With r2SCAN, we obtain for ZnMg2As2 [No. 156] a theoretical widest gap near the Fermi level of 0.949 eV and a theoretical gap between filled and empty levels of 0.949 eV.